Calculated properties

| crystal | system | method | surface formation energy [J/m²] |
|---|---|---|---|
| (101)-oriented gamma-zirconium monohydride surface | t_film = 8.2 Å | PBE | 1.53 |